compound, symmetry, case, method, ionization energy [eV], measured
Cu1 Ga1 O1 S1, P3m1, "(11-20) face, 3.5 Å slab", PBEsol+D3(BJ), 5.2, -
ordered Mg0.5Zn0.5O, P3m1, "(11-20) face, 6.6 Å slab", r2SCAN+rVV10, 6.0, -
KTlBr2, P-3m1, "(11-20) surface, 9.0 Å film", GGA-PBEsol, 5.6, -
zinc-blende AlAs, F-43m, "(110) face, 6.0 Å slab", PBE+D3, 5.2, AlAs (F-43m): ionisation energy 6 eV